Relaxed structures from a DFT study of these cases:
- bis(ethylcyclopentadienyl)ruthenium adsorbed on a full inhibitor layer of acetylacetone (enol) (bound by Hacac + OH* → C5H7O2* + H2O; 2.5 per nm²) on a disordered RuO2 layer on Ru(0001), with 3.8 OH per nm² (a model of ruthenium's native oxide)
- the reaction O-H* + Ru(EtCp)2 → O-Ru(EtCp)* + EtCpH (Ru(EtCp)2 = bis(ethylcyclopentadienyl)ruthenium) at a full inhibitor layer of acetylacetone (enol) (bound by Hacac + OH* → C5H7O2* + H2O; 2.5 per nm²) on a disordered RuO2 layer on Ru(0001), with 3.8 OH per nm² (a model of ruthenium's native oxide)
- bis(ethylcyclopentadienyl)ruthenium adsorbed on a full inhibitor layer of acetylacetone (enol) (bound by Hacac + OH* → C5H7O2* + H2O; 2.5 per nm²), less one molecule per cell, on a disordered RuO2 layer on Ru(0001), with 3.8 OH per nm² (a model of ruthenium's native oxide)
- the reaction Ru(EtCp)2 → C14H17Ru* + H* (by C-H scission; Ru(EtCp)2 = bis(ethylcyclopentadienyl)ruthenium) at a full inhibitor layer of acetylacetone (enol) (bound by Hacac + OH* → C5H7O2* + H2O; 2.5 per nm²), less one molecule per cell, on a disordered RuO2 layer on Ru(0001), with 3.8 OH per nm² (a model of ruthenium's native oxide)
- the reaction O-H* + Ru(EtCp)2 → O-Ru(EtCp)* + EtCpH (Ru(EtCp)2 = bis(ethylcyclopentadienyl)ruthenium) at a full inhibitor layer of acetylacetone (enol) (bound by Hacac + OH* → C5H7O2* + H2O; 2.5 per nm²), less one molecule per cell, on a disordered RuO2 layer on Ru(0001), with 3.8 OH per nm² (a model of ruthenium's native oxide)
- the reaction [C5H7O2]* + Ru(EtCp)2 → EtCp* + [C5H7O2]Ru(EtCp)* (Ru(EtCp)2 = bis(ethylcyclopentadienyl)ruthenium) at a full inhibitor layer of acetylacetone (enol) (bound by Hacac + OH* → C5H7O2* + H2O; 2.5 per nm²), less one molecule per cell, on a disordered RuO2 layer on Ru(0001), with 3.8 OH per nm² (a model of ruthenium's native oxide)

They can include metastable forms and reference structures, such as a clean host or a free molecule. Learned potentials proposed many of the starting structures, and made any amorphous part.

A slab (C29H42O38Ru92, net moment 3.2 μB), relaxed in r2SCAN+rVV10 with the first 25 atoms held:
201
Lattice="13.485 0 0 -6.7425 11.6784 0 0 0 30" pbc="T T F"
Ru 1.348 0.779 6
Ru 4.045 0.779 6
Ru 6.742 0.779 6
Ru 9.439 0.779 6
Ru 12.136 0.779 6
Ru 0 3.114 6
Ru 2.697 3.114 6
Ru 5.394 3.114 6
Ru 8.091 3.114 6
Ru 10.788 3.114 6
Ru -1.349 5.45 6
Ru 1.348 5.45 6
Ru 4.045 5.45 6
Ru 6.742 5.45 6
Ru 9.439 5.45 6
Ru -2.697 7.786 6
Ru 0 7.786 6
Ru 2.697 7.786 6
Ru 5.394 7.786 6
Ru 8.091 7.786 6
Ru -4.046 10.121 6
Ru -1.349 10.121 6
Ru 1.348 10.121 6
Ru 4.045 10.121 6
Ru 6.742 10.121 6
Ru 5.394 1.56 8.034
Ru 1.343 3.893 8.019
Ru 4.041 3.898 8.044
Ru 6.751 3.881 8.043
Ru 9.44 3.888 8.017
Ru -2.674 6.233 8.042
Ru -0.028 6.244 8.033
Ru 2.73 6.237 8.04
Ru -4.038 8.544 8.021
Ru 1.355 8.57 8.028
Ru 6.744 8.556 8.015
Ru -5.374 10.912 8.034
Ru 5.38 10.919 8.05
Ru 0.003 1.545 8.057
Ru 8.099 1.546 8.081
Ru 10.78 1.544 8.078
Ru 2.684 1.564 8.067
Ru -1.357 3.91 8.057
Ru 5.406 6.212 8.059
Ru 8.081 6.24 8.052
Ru -1.347 8.576 8.065
Ru 4.071 8.591 8.06
Ru -2.706 10.894 8.059
Ru -0.018 10.891 8.069
Ru 2.704 10.895 8.109
Ru 9.438 5.426 10.045
Ru 1.349 5.512 10.006
Ru 6.789 10.271 10.048
Ru 6.697 0.751 10.141
Ru 4.056 0.854 10.115
Ru 5.393 3.085 10.101
Ru 8.133 3.059 10.117
Ru 10.751 3.099 10.063
Ru -0.026 3.182 10.06
Ru 2.633 3.161 10.127
Ru 4.099 5.431 10.141
Ru 6.771 5.369 10.121
Ru 5.415 7.685 10.121
Ru -2.676 7.771 10.135
Ru 0.001 7.805 10.111
Ru 2.78 7.784 10.097
Ru 8.188 7.786 10.124
Ru 1.228 10.027 10.148
Ru -4.067 10.106 10.09
Ru 1.322 0.817 10.161
Ru 9.428 0.852 10.22
Ru 12.176 0.856 10.207
Ru -1.381 10.106 10.195
Ru -1.301 5.448 10.256
Ru 4.22 10.039 10.261
O 2.6 10.749 11.365
O -0.647 4.146 11.774
O 4.036 1.185 12.033
O 8.783 2.377 12.028
O 9.486 5.089 11.964
O 1.235 5.93 11.969
O 5.629 7.352 12.006
O 6.668 0.619 12.11
O 1.179 0.974 12.147
O 2.27 3.354 12.093
O 8.475 7.734 12.1
O 3.003 7.849 12.081
O -2.395 10.142 12.079
O 11.959 1.195 12.182
O 6.838 4.851 12.192
Ru 6.769 8.887 12.196
O 4.978 9.899 12.197
Ru 6.374 11.331 12.311
Ru -4.011 11.49 12.295
Ru 6.859 2.569 12.393
Ru 4.144 3.133 12.403
O 4.162 5.174 12.391
Ru -0.207 7.331 12.583
Ru 1.745 9.25 12.639
Ru -2.897 8.148 12.74
Ru -2.199 5.359 12.76
O -5.556 10.295 12.823
Ru -0.547 10.464 12.774
Ru 0.871 4.385 13.119
Ru 8.21 5.928 13.155
Ru 2.685 6.325 13.241
Ru 5.73 5.986 13.443
O -1.2 8.635 13.549
O 5.447 2.758 13.609
O 10.916 3.62 13.66
O -0.521 5.71 13.751
O -3.378 6.542 13.775
O 1.31 7.701 13.792
O 0.958 10.419 13.85
O 0.162 2.931 13.944
Ru 12.042 2.003 14.07
Ru 9.155 2.771 14.134
O 8.206 4.386 14.237
O 7.086 7.12 14.216
O -3.694 9.334 14.231
O 2.972 0.393 14.288
O 10.334 1.311 14.268
O 4.239 6.941 14.445
O 12.806 0.158 14.479
O 2.335 4.729 14.527
H 5.061 9.365 14.733
O 7.649 1.564 14.792
O 5.646 4.905 15.025
H 6.43 4.338 15.092
H 6.78 9.397 15.101
H 5.299 0.679 15.205
H 4.229 6.462 15.29
H 1.913 5.008 15.351
C -4.056 9.344 15.445
C 2.536 0.151 15.463
H 2.799 8.604 15.509
C 5.801 9.71 15.464
C 5.735 11.188 15.555
H -0.459 7.051 15.714
H 1.366 1.892 15.782
H -1.3 9.576 15.805
C 7.015 1.732 15.887
H 8.356 7.588 15.931
H -3.384 7.392 15.986
C 5.901 0.768 16.112
O -1.351 2.447 16.052
O 9.501 3.271 16.07
C -4.359 10.577 16.057
H 3.057 2.093 16.175
C -4.195 8.077 16.229
H 2.003 11.082 16.154
C 2.22 1.394 16.251
H -0.397 11.468 16.325
H 0.156 4.854 16.429
H 5.594 9.23 16.418
C 2.69 8.991 16.51
C -0.652 7.61 16.618
C 12.109 0.149 16.729
C -1.098 8.963 16.668
C 12.061 1.538 16.937
C 7.333 2.689 16.857
C 8.548 3.373 16.911
C 2.254 10.302 16.86
H 5.271 1.059 16.952
H -4.692 10.552 17.086
H 1.609 5.608 17.152
H 1.995 1.181 17.296
H -4.211 8.282 17.298
C 0.714 5.011 17.357
Ru 0.839 8.835 17.646
H 5.167 11.194 17.582
H 6.646 2.819 17.681
H 1.031 4.031 17.719
H 8.39 5.303 17.733
C 2.946 8.273 17.72
H 3.305 7.257 17.799
C 8.808 4.336 18.032
C -0.51 7.134 17.96
C -1.246 9.334 18.04
H 9.878 4.474 18.174
C 11.896 2.049 18.337
C 2.223 10.405 18.29
H 8.036 0.62 18.443
C -0.141 5.747 18.381
H -1.584 10.293 18.405
H 10.867 2.398 18.454
H -0.936 2.908 18.491
H -1.065 5.178 18.55
C -0.877 8.207 18.837
C 2.656 9.143 18.817
H 8.328 4.03 18.961
H 12.098 1.282 19.082
C 1.888 11.634 19.075
H 9.561 0.499 19.29
H 0.376 5.791 19.344
H -0.876 8.161 19.917
H 2.746 8.89 19.862
H 0.223 10.83 20.191
C 1.155 11.364 20.383
H 7.666 0.619 20.901
H 1.754 10.752 21.06

A slab (C29H42O38Ru92, net moment 3 μB), relaxed in r2SCAN+rVV10 with the first 25 atoms held:
201
Lattice="13.485 0 0 -6.7425 11.6784 0 0 0 30" pbc="T T F"
Ru 1.348 0.779 6
Ru 4.045 0.779 6
Ru 6.742 0.779 6
Ru 9.439 0.779 6
Ru 12.136 0.779 6
Ru 0 3.114 6
Ru 2.697 3.114 6
Ru 5.394 3.114 6
Ru 8.091 3.114 6
Ru 10.788 3.114 6
Ru -1.349 5.45 6
Ru 1.348 5.45 6
Ru 4.045 5.45 6
Ru 6.742 5.45 6
Ru 9.439 5.45 6
Ru -2.697 7.786 6
Ru 0 7.786 6
Ru 2.697 7.786 6
Ru 5.394 7.786 6
Ru 8.091 7.786 6
Ru -4.046 10.121 6
Ru -1.349 10.121 6
Ru 1.348 10.121 6
Ru 4.045 10.121 6
Ru 6.742 10.121 6
Ru 5.395 1.557 8.03
Ru 1.343 3.899 8.018
Ru 4.043 3.897 8.045
Ru 6.753 3.879 8.043
Ru 9.435 3.881 8.021
Ru -2.674 6.229 8.042
Ru -0.027 6.247 8.04
Ru 8.083 6.24 8.049
Ru -4.042 8.54 8.02
Ru 6.74 8.549 8.018
Ru -5.379 10.909 8.027
Ru -2.714 10.892 8.041
Ru 5.379 10.919 8.048
Ru 0.002 1.545 8.052
Ru 2.687 1.565 8.058
Ru 8.095 1.554 8.071
Ru 10.792 1.554 8.071
Ru -1.356 3.912 8.054
Ru 2.728 6.242 8.05
Ru 5.4 6.217 8.064
Ru -1.35 8.573 8.069
Ru 1.366 8.578 8.061
Ru 4.067 8.582 8.076
Ru -0.008 10.874 8.079
Ru 2.701 10.885 8.095
Ru 9.433 5.419 10.045
Ru 1.346 5.515 10.017
Ru 6.785 10.263 10.038
Ru 6.686 0.745 10.131
Ru 1.328 0.816 10.135
Ru 4.053 0.854 10.113
Ru 8.116 3.044 10.127
Ru 5.403 3.083 10.098
Ru 10.761 3.105 10.065
Ru -0.022 3.177 10.052
Ru 2.63 3.153 10.118
Ru 4.094 5.427 10.147
Ru 6.768 5.38 10.111
Ru -2.694 7.758 10.129
Ru -0.003 7.814 10.128
Ru 2.758 7.786 10.131
Ru 8.184 7.775 10.133
Ru -4.079 10.102 10.078
Ru 9.445 0.866 10.18
Ru 12.185 0.85 10.205
Ru 5.402 7.673 10.155
Ru 1.216 10.038 10.21
Ru 4.219 10.043 10.25
Ru -1.393 10.08 10.185
Ru -1.308 5.458 10.262
O 2.681 10.879 11.245
O -0.664 4.1 11.764
O 4.056 1.191 12.028
O 8.786 2.32 12.035
O 9.465 5.06 11.962
O 1.196 5.91 11.984
O -2.338 10.086 12.039
O 6.656 0.51 12.077
O 1.216 0.944 12.113
O 2.268 3.342 12.078
O 5.599 7.363 12.069
O 8.452 7.706 12.129
O 2.95 7.846 12.129
O 11.976 1.172 12.196
O 6.827 4.922 12.157
Ru 6.76 8.891 12.189
O 4.977 9.909 12.213
Ru 6.403 11.326 12.301
Ru -3.962 11.464 12.262
Ru 6.868 2.414 12.404
Ru 4.132 3.14 12.378
O 4.129 5.194 12.389
Ru -0.32 7.248 12.606
Ru -0.376 10.147 12.578
Ru -2.923 8.111 12.742
O -5.511 10.269 12.742
Ru -2.225 5.288 12.773
Ru 0.845 4.329 13.105
Ru 8.202 5.903 13.192
Ru 2.639 6.309 13.285
Ru 5.733 5.995 13.413
Ru 2.098 9.019 13.44
O 5.434 2.699 13.63
O -1.21 8.597 13.576
O 10.921 3.577 13.678
O 1.111 10.519 13.692
O -0.559 5.591 13.779
O -3.386 6.494 13.795
O 0.193 2.855 13.933
O 1.118 7.475 13.977
Ru 12.066 1.959 14.094
Ru 9.16 2.719 14.128
O 8.184 4.306 14.194
O 2.834 0.386 14.295
O 10.356 1.283 14.293
O -3.701 9.296 14.263
O 7.132 6.979 14.363
O 12.907 0.152 14.486
O 2.303 4.671 14.541
O 4.184 6.763 14.512
O 7.672 1.471 14.654
H 5.695 3.785 14.717
H 7.557 9.713 14.862
H 5.446 0.42 15.046
H 4.141 7.627 14.965
O 5.66 4.701 15.113
H 1.83 4.992 15.321
H 4.73 4.832 15.357
C 2.521 9.317 15.419
H 5.942 9.301 15.449
C 2.944 0.165 15.534
C -3.41 9.383 15.499
H 4.078 10.908 15.496
C 6.833 9.908 15.649
C 6.436 11.339 15.649
C 7.192 1.316 15.826
H -2.133 7.694 15.765
H -0.179 10.979 15.814
C 6.114 0.293 15.901
H 2.029 2.023 16.027
C 3.282 10.383 15.993
O -1.301 2.492 16.06
O 9.472 3.194 16.071
H 3.777 2.009 16.193
H -3.795 7.425 16.228
H 0.728 8.244 16.236
C -3.553 10.61 16.161
C -2.987 8.162 16.258
C 2.871 1.419 16.372
C 1.505 8.979 16.386
H 7.255 9.605 16.601
H 3.449 5.016 16.698
H 5.56 6.684 16.723
H 5.552 0.354 16.831
C 13.053 0.387 16.826
C -0.882 1.713 16.967
C 7.601 2.013 16.963
C 8.678 2.903 17.018
H 1.217 6.137 16.98
H -3.412 10.621 17.235
H -2.737 8.401 17.292
C 2.727 10.721 17.259
H 2.78 1.211 17.439
H 1.149 4.401 17.365
Ru 3.409 8.654 17.373
C 4.996 7.106 17.544
C 1.611 9.856 17.51
C 3.093 5.312 17.686
C 1.569 5.364 17.669
H 6.588 11.551 17.737
H 7.057 1.831 17.88
H 3.092 11.496 17.918
C 3.766 6.59 18.075
H 6.255 8.848 18.161
H -0.987 3.379 18.299
C 8.957 3.637 18.299
H 8.433 4.597 18.258
C 5.37 8.251 18.302
H -0.237 10.444 18.345
C -0.905 2.295 18.355
H 10.022 3.847 18.383
H 3.423 4.522 18.372
H 1.162 5.601 18.655
C 0.66 9.899 18.665
H 11.711 1.907 18.894
H -0.015 2.013 18.918
H 0.328 8.879 18.884
H 8.602 3.09 19.171
C 3.391 7.437 19.167
C 4.378 8.462 19.304
H 1.508 11.588 19.729
H 2.513 7.319 19.785
C 1.219 10.553 19.921
H 4.381 9.252 20.039
H 2.102 10.021 20.279
H 0.476 10.559 20.72

A slab (C29H42O38Ru92, net moment 2.9 μB), relaxed in r2SCAN+rVV10 with the first 25 atoms held:
201
Lattice="13.485 0 0 -6.7425 11.6784 0 0 0 30" pbc="T T F"
Ru 1.348 0.779 6
Ru 4.045 0.779 6
Ru 6.742 0.779 6
Ru 9.439 0.779 6
Ru 12.136 0.779 6
Ru 0 3.114 6
Ru 2.697 3.114 6
Ru 5.394 3.114 6
Ru 8.091 3.114 6
Ru 10.788 3.114 6
Ru -1.349 5.45 6
Ru 1.348 5.45 6
Ru 4.045 5.45 6
Ru 6.742 5.45 6
Ru 9.439 5.45 6
Ru -2.697 7.786 6
Ru 0 7.786 6
Ru 2.697 7.786 6
Ru 5.394 7.786 6
Ru 8.091 7.786 6
Ru -4.046 10.121 6
Ru -1.349 10.121 6
Ru 1.348 10.121 6
Ru 4.045 10.121 6
Ru 6.742 10.121 6
Ru 5.394 1.557 8.03
Ru 1.343 3.9 8.019
Ru 4.043 3.896 8.045
Ru 6.753 3.879 8.044
Ru 9.435 3.881 8.022
Ru -2.675 6.229 8.042
Ru -0.027 6.246 8.04
Ru 2.727 6.24 8.048
Ru -4.041 8.54 8.02
Ru 6.74 8.55 8.018
Ru -5.379 10.909 8.028
Ru -2.715 10.894 8.039
Ru 5.38 10.919 8.049
Ru 0.002 1.545 8.053
Ru 2.687 1.566 8.059
Ru 8.097 1.553 8.07
Ru 10.793 1.553 8.072
Ru -1.357 3.912 8.055
Ru 5.402 6.215 8.063
Ru 8.083 6.239 8.05
Ru -1.352 8.572 8.068
Ru 1.364 8.578 8.058
Ru 4.069 8.584 8.071
Ru -0.008 10.874 8.079
Ru 2.701 10.884 8.096
Ru 9.435 5.418 10.047
Ru 1.344 5.517 10.018
Ru 6.786 10.264 10.04
Ru 6.686 0.746 10.127
Ru 1.33 0.816 10.138
Ru 4.051 0.857 10.114
Ru 8.118 3.043 10.128
Ru 5.407 3.083 10.099
Ru 10.761 3.103 10.066
Ru -0.023 3.18 10.054
Ru 2.629 3.156 10.122
Ru 4.094 5.429 10.145
Ru 6.769 5.377 10.113
Ru 5.405 7.675 10.148
Ru -2.693 7.758 10.129
Ru -0.006 7.814 10.127
Ru 2.759 7.784 10.119
Ru 8.185 7.776 10.133
Ru -4.078 10.104 10.077
Ru 9.446 0.862 10.181
Ru 12.186 0.851 10.209
Ru 1.216 10.038 10.21
Ru -1.394 10.083 10.18
Ru -1.308 5.454 10.258
Ru 4.221 10.042 10.25
O 2.682 10.873 11.25
O -0.645 4.107 11.775
O 4.05 1.201 12.029
O 8.784 2.337 12.044
O 9.476 5.06 11.965
O 1.187 5.927 11.988
O -2.347 10.092 12.038
O 6.646 0.531 12.074
O 1.217 0.95 12.117
O 2.264 3.357 12.083
O 5.611 7.36 12.055
O 8.459 7.706 12.127
O 2.934 7.853 12.105
O 11.987 1.178 12.201
O 6.836 4.9 12.165
Ru 6.767 8.892 12.191
O 4.983 9.908 12.215
Ru 6.407 11.328 12.305
Ru -3.963 11.469 12.264
Ru 6.865 2.436 12.399
Ru 4.124 3.151 12.375
O 4.122 5.208 12.387
Ru -0.328 7.262 12.611
Ru -0.389 10.153 12.575
Ru -2.929 8.116 12.743
Ru -2.215 5.296 12.777
O -5.509 10.272 12.75
Ru 0.855 4.354 13.122
Ru 8.21 5.9 13.193
Ru 2.629 6.331 13.282
Ru 5.737 5.996 13.402
Ru 2.067 9.053 13.394
O 5.432 2.715 13.625
O -1.218 8.611 13.58
O 10.939 3.587 13.688
O 1.081 10.556 13.681
O -0.555 5.61 13.793
O -3.384 6.499 13.797
O 0.214 2.874 13.947
O 1.114 7.506 13.976
Ru 12.088 1.97 14.1
Ru 9.176 2.729 14.137
O 8.202 4.316 14.215
O 2.832 0.385 14.3
O 10.377 1.295 14.293
O 7.134 6.989 14.348
O -3.704 9.295 14.272
O 4.196 6.814 14.448
O 12.944 0.167 14.493
O 7.675 1.491 14.644
O 2.297 4.73 14.59
H 5.692 3.801 14.718
H 4.166 7.666 14.926
H 5.415 0.498 15.016
H 7.636 9.721 14.965
O 5.652 4.717 15.111
H 1.795 5.075 15.343
H 5.961 9.327 15.323
C 2.497 9.414 15.348
H 4.229 10.792 15.289
H 4.726 4.833 15.37
C 2.939 0.164 15.539
C -3.402 9.385 15.505
C 6.824 9.908 15.664
C 6.452 11.345 15.66
C 7.184 1.336 15.811
H -2.097 7.718 15.774
H -0.246 11.019 15.778
C 6.075 0.345 15.872
C 3.416 10.379 15.855
H 1.987 1.999 16.043
O -1.262 2.507 16.064
O 9.501 3.168 16.088
H 3.736 2.029 16.182
H -3.758 7.414 16.216
C -3.549 10.611 16.167
C -2.966 8.166 16.261
H 0.637 8.572 16.278
C 2.849 1.417 16.377
C 1.503 9.212 16.371
H 5.9 7.134 16.574
H 3.571 5.765 16.664
H 7.101 9.561 16.657
H 5.514 0.413 16.801
C 13.07 0.394 16.834
C -0.831 1.732 16.969
C 7.61 2.003 16.959
C 8.719 2.85 17.036
H 0.929 6.372 17.023
Ru 3.405 8.622 17.209
H -3.407 10.624 17.241
C 3 10.777 17.154
C 5.126 7.243 17.321
H -2.73 8.403 17.298
H 2.779 1.208 17.445
C 3.906 6.495 17.382
H 1.537 4.774 17.499
C 1.797 10.068 17.479
H 6.596 11.556 17.747
H 3.504 11.496 17.784
H 7.063 1.816 17.873
C 1.047 5.682 17.863
H 9.537 4.419 18.223
H 0.053 5.396 18.205
C -0.746 2.35 18.339
H -1.326 3.269 18.366
C 9.093 3.435 18.369
C 5.145 8.114 18.449
H 0.041 10.791 18.401
C 3.165 6.896 18.533
H 0.298 2.589 18.559
H 5.932 8.807 18.705
C 0.947 10.249 18.699
H 9.842 2.795 18.845
H 8.232 3.504 19.032
C 1.855 6.329 18.984
H 0.604 9.27 19.048
H 12.392 1.657 19.107
C 3.94 7.905 19.191
H 8.622 0.346 19.517
H 1.269 7.123 19.456
H 2.042 5.587 19.771
C 1.632 11.007 19.828
H 3.657 8.416 20.099
H 2.56 10.515 20.125
H 0.984 11.074 20.703

A slab (C15H24O38Ru91, net moment 2.4 μB), relaxed in r2SCAN+rVV10 with the first 25 atoms held:
168
Lattice="13.485 0 0 -6.7425 11.6784 0 0 0 27.5" pbc="T T F"
Ru 1.348 0.779 6
Ru 4.045 0.779 6
Ru 6.742 0.779 6
Ru 9.439 0.779 6
Ru 12.136 0.779 6
Ru 0 3.114 6
Ru 2.697 3.114 6
Ru 5.394 3.114 6
Ru 8.091 3.114 6
Ru 10.788 3.114 6
Ru -1.349 5.45 6
Ru 1.348 5.45 6
Ru 4.045 5.45 6
Ru 6.742 5.45 6
Ru 9.439 5.45 6
Ru -2.697 7.786 6
Ru 0 7.786 6
Ru 2.697 7.786 6
Ru 5.394 7.786 6
Ru 8.091 7.786 6
Ru -4.046 10.121 6
Ru -1.349 10.121 6
Ru 1.348 10.121 6
Ru 4.045 10.121 6
Ru 6.742 10.121 6
Ru 5.394 1.558 8.035
Ru 1.342 3.907 8.021
Ru 4.044 3.896 8.039
Ru 6.753 3.877 8.046
Ru 9.435 3.882 8.022
Ru -2.675 6.231 8.042
Ru 2.72 6.225 8.037
Ru -4.039 8.541 8.023
Ru 1.349 8.577 8.047
Ru 6.746 8.553 8.014
Ru -5.377 10.913 8.026
Ru -2.709 10.895 8.047
Ru 5.382 10.922 8.045
Ru 0.005 1.544 8.054
Ru 8.097 1.55 8.079
Ru 2.686 1.564 8.064
Ru 10.788 1.551 8.07
Ru -1.358 3.911 8.051
Ru -0.026 6.247 8.051
Ru 5.404 6.208 8.058
Ru 8.081 6.239 8.053
Ru -1.351 8.577 8.078
Ru 4.076 8.589 8.056
Ru -0.01 10.877 8.084
Ru 2.7 10.883 8.099
Ru -0.026 3.182 10.048
Ru 9.431 5.424 10.048
Ru 1.345 5.524 10.041
Ru 6.793 10.273 10.038
Ru 6.687 0.742 10.138
Ru 4.05 0.861 10.122
Ru 8.13 3.043 10.137
Ru 5.407 3.087 10.103
Ru 10.757 3.097 10.063
Ru 2.626 3.155 10.116
Ru 4.09 5.436 10.138
Ru 6.767 5.373 10.122
Ru 5.425 7.678 10.118
Ru -2.686 7.762 10.136
Ru -0.01 7.806 10.133
Ru 2.774 7.786 10.059
Ru 8.192 7.783 10.134
Ru -4.077 10.115 10.078
Ru 1.333 0.814 10.152
Ru 9.447 0.846 10.189
Ru 12.182 0.848 10.201
Ru 1.22 10.022 10.215
Ru 4.234 10.042 10.234
Ru -1.402 10.097 10.202
Ru -1.308 5.455 10.255
O 2.675 10.826 11.268
O -0.717 4.103 11.747
O 4.035 1.243 12.036
O 8.74 2.377 12.049
O 9.449 5.08 11.965
O 1.221 5.934 12.032
O 5.674 7.369 12.018
O 3.165 7.942 11.998
O 6.639 0.577 12.097
O 1.218 0.978 12.135
O 2.23 3.363 12.07
O 8.481 7.723 12.121
O -2.328 10.14 12.083
O 11.954 1.176 12.18
O 6.802 4.916 12.193
Ru 6.798 8.913 12.189
O 5.015 9.921 12.187
Ru 6.409 11.344 12.304
Ru -3.964 11.5 12.291
Ru 6.822 2.507 12.396
Ru 4.092 3.201 12.381
O 4.101 5.264 12.369
Ru -0.257 7.253 12.685
Ru -0.397 10.249 12.655
Ru -2.245 5.327 12.763
Ru -2.887 8.13 12.76
O -5.514 10.306 12.801
Ru 1.821 8.919 12.951
Ru 0.792 4.306 13.089
Ru 8.187 5.917 13.193
Ru 2.742 6.512 13.267
Ru 5.693 6.085 13.439
O 5.405 2.813 13.634
O -1.198 8.63 13.612
O 10.875 3.598 13.681
O 1.175 10.463 13.678
O -0.574 5.599 13.774
O -3.38 6.524 13.798
O 0.118 2.849 13.911
Ru 11.993 1.955 14.084
Ru 9.099 2.748 14.127
O 1.193 7.556 14.095
O 8.162 4.362 14.249
O -3.702 9.336 14.202
O 2.914 0.413 14.3
O 10.282 1.29 14.255
O 7.144 7.056 14.333
O 4.265 6.956 14.362
O 12.762 0.113 14.488
O 2.262 4.863 14.464
O 7.599 1.486 14.642
H 5.587 3.913 14.798
H 5.045 9.313 14.835
H 5.251 0.553 15.027
H 6.782 9.358 15.111
O 5.58 4.832 15.174
H 1.798 5.2 15.242
H 4.666 5.002 15.449
C -3.934 9.337 15.447
C 2.543 0.136 15.484
C 5.821 9.68 15.518
C 5.752 11.161 15.588
H -0.377 11.059 15.723
C 7.049 1.382 15.79
H 1.438 1.919 15.823
C 5.942 0.38 15.856
H 8.764 7.436 15.953
H -2.971 7.52 16.001
O -1.388 2.429 16.053
O 9.394 3.173 16.092
C -4.27 10.551 16.077
C -3.879 8.073 16.243
C 2.236 1.355 16.314
H 3.116 2.004 16.326
H 5.677 9.213 16.489
C 12.179 0.144 16.767
H 5.405 0.418 16.802
C 7.418 2.116 16.916
C 12.118 1.537 16.954
C 8.538 2.948 17.003
H -4.538 10.51 17.124
H 1.947 1.105 17.335
H -3.928 8.28 17.31
H 5.313 11.206 17.647
H 6.823 1.992 17.811
H 9.586 4.395 18.172
C 8.807 3.649 18.308
C 12.124 2.074 18.356
H 11.639 3.047 18.382
H -0.323 2.203 18.677
H 7.896 4.13 18.664
H 11.643 1.385 19.05
H 9.12 2.93 19.069
